Calculated properties

Q: What does PBE give for a sheet of BiSbTe3?
A: The electron affinity χ is 4.42 eV.